Simulation summary

MACE-MPA-0 (machine-learned potential) gives a neutral Co vacancy in Co2TiB4 (Immm, orthorhombic) (35-atom host supercell, chemical potentials taken from the elemental phases) an E_form of 2.30 eV.
MACE-MPA-0 (machine-learned potential) predicts that neutral antisite Ru on the Al sublattice (site 4 of 6) in Al6Cu2IrRu3 (P4mm, tetragonal) (48-atom host supercell, chemical potentials taken from the elemental phases) has an E_form of 1.68 eV.
optPBE-vdW gives a neutral Ga interstitial in GaPd5Y (P4/mmm, tetragonal) (28-atom host supercell, chemical potentials taken from the elemental phases) an E_form of -1.69 eV.
PBEsol predicts that neutral interstitial B in Zn9ScMg2 (C2/m, monoclinic) (36-atom host supercell, chemical potentials taken from the elemental phases) has an E_form of 2.23 eV.
SevenNet-0 (machine-learned potential) predicts that neutral antisite Sc on the Au sublattice (8-fold site) in Au4RhSc5 (P4/mmm, tetragonal) (40-atom host supercell, chemical potentials taken from the elemental phases) has an E_form of 1.44 eV.
PBEsol predicts that a neutral O vacancy (site 5 of 5) in PbGe4O9 (C2) (28-atom cell, from the pure elements) has an E_form of 3.63 eV.
PET-MAD-S 1.6 (machine-learned potential) gives a neutral Sn vacancy (next to 3 Ge and 1 Sn) in SnGe (Cm) (36-atom cell, Ge-rich) (remark: doubtful: a label or description may not fit the structure that was computed) an E_form of 1.84 eV.
PET-OMAD-S (machine-learned potential) predicts that a neutral Ge vacancy in Al4NiLaGe2 (R-3m, rhombohedral) (32-atom host supercell, chemical potentials taken from the elemental phases) has an E_form of 1.80 eV.
PBEsol predicts that a neutral Mo-on-Ta antisite (site 1 of 2) in Ta2MoAlN2 (P4/nmm) (48-atom cell, from the pure elements) has an E_form of 1.55 eV.
PBEsol gives a neutral Al interstitial in Ta2AlLaO8 (Cm, monoclinic) (24-atom host supercell, chemical potentials taken from the elemental phases) an E_form of 1.33 eV.
r²SCAN+D3(BJ) gives neutral antisite Ti on the Zr sublattice (site 2 of 2) in a sheet of PdTiZr2Te8 (36-atom host supercell, chemical potentials taken from the elemental phases) an E_form of 0.71 eV.
HSE06 predicts that a neutral N vacancy (site 6 of 7) in Ga7InN7As (Pm, monoclinic) (32-atom host supercell, chemical potentials taken from the elemental phases) (remark: doubtful: it includes the strain energy of another functional's geometry) has an E_form of -0.05 eV.
LDA predicts that a neutral Al vacancy in AlIn5P5Sb (P3m1, trigonal) (48-atom host supercell, chemical potentials taken from the elemental phases) (remark: doubtful: it includes the strain energy of another functional's geometry) has an E_form of 4.13 eV.
r²SCAN predicts that a neutral N vacancy (site 3 of 5) in Al5InN5P (Cm, monoclinic) (36-atom host supercell, chemical potentials taken from the elemental phases) has an E_form of 4.84 eV.
HSE06 predicts that a neutral N vacancy (site 1 of 5) in Hf4Ti2CN5 (P3m1) (48-atom cell, from the pure elements) (remark: doubtful: it includes the strain energy of another functional's geometry) has an E_form of 2.79 eV.
vdW-DF2 predicts that a neutral Pd vacancy (5-fold site) in SnGa4Pd3Ba2 (C222, orthorhombic) (30-atom host supercell, chemical potentials taken from the elemental phases) (remark: doubtful: it includes the strain energy of another functional's geometry) has an E_form of 1.27 eV.
PET-MAD-S 1.6 (machine-learned potential) gives neutral interstitial N in Cr2La2C3 (C2/m, monoclinic) (28-atom host supercell, chemical potentials taken from the elemental phases) an E_form of -1.32 eV.
PET-OMat-S (machine-learned potential) gives a neutral In-on-As antisite (site 2 of 3) in In6As5Sb (P-1) (24-atom cell, from the pure elements) an E_form of 0.23 eV.
r²SCAN gives a neutral Sn vacancy (7-fold site) in Sn2Ni3Zr2 (R3m, rhombohedral) (28-atom host supercell, chemical potentials taken from the elemental phases) an E_form of 2.06 eV.
MACE-MPA-0 (machine-learned potential) gives a neutral Ca vacancy in AuCaAs (P31m, trigonal) (27-atom host supercell, chemical potentials taken from the elemental phases) an E_form of 2.90 eV.
PET-OMAD-S (machine-learned potential) gives a neutral La vacancy in GaLa2Sb4 (P-4m2, tetragonal) (28-atom host supercell, chemical potentials taken from the elemental phases) (remark: doubtful: it relaxed to a cell whose proportions differ from the given one's by over 8%) an E_form of 3.22 eV.
r²SCAN+SOC predicts that a neutral N interstitial in Mg2Ir3Zn3 (Amm2) (24-atom cell, from the pure elements) has an E_form of 0.72 eV.
LDA gives a neutral Si vacancy (site 5 of 11) in Ge4Si11C (Cm, monoclinic) (32-atom host supercell, chemical potentials taken from the elemental phases) (remark: doubtful: it includes the strain energy of another functional's geometry) an E_form of 3.07 eV.
PBEsol gives neutral antisite Ga on the P sublattice in GaIn2PSb2 (P3m1, trigonal) (24-atom host supercell, chemical potentials taken from the elemental phases) an E_form of 1.31 eV.
r²SCAN predicts that neutral antisite P on the Ir sublattice in IrPTe (P213, cubic) (24-atom host supercell, chemical potentials taken from the elemental phases) has an E_form of 3.56 eV.
PET-OMat-S (machine-learned potential) predicts that a neutral Zr vacancy in Zr2Ru3PdSi3 (Amm2) (36-atom cell, from the pure elements) has an E_form of 3.50 eV.
PBEsol predicts that neutral antisite La on the Y sublattice in Al7Cu2Y2La (C2/m, monoclinic) (36-atom host supercell, chemical potentials taken from the elemental phases) has an E_form of 0.39 eV.
HSE06+D3(BJ) gives a neutral Se vacancy (next to 2 Al and 1 P) in AlPSe3 (C2/m) (30-atom cell, from the pure elements) (remark: doubtful: it includes the strain energy of another functional's geometry) an E_form of 2.50 eV.
LDA predicts that a neutral Ni interstitial in NiMoSrP2 (I-4m2, tetragonal) (25-atom host supercell, chemical potentials taken from the elemental phases) (remark: doubtful: it includes the strain energy of another functional's geometry) has an E_form of 0.77 eV.
mBEEF gives a neutral Zr vacancy (13-fold site) in Zr3Te2 (I4/mmm, tetragonal) (25-atom simulation cell, Zr-rich chemical potentials) (remark: doubtful: it includes the strain energy of another functional's geometry) an E_form of 2.39 eV.
PBEsol gives a neutral Ga vacancy in GaZn2Rh (P4/mmm, tetragonal) (32-atom host supercell, chemical potentials taken from the elemental phases) (remark: doubtful) an E_form of 0.89 eV.
r²SCAN+rVV10 gives a neutral Co vacancy in NiCo2Ti (P4/mmm, tetragonal) (32-atom host supercell, chemical potentials taken from the elemental phases) (remark: doubtful: it includes the strain energy of another functional's geometry) an E_form of 2.12 eV.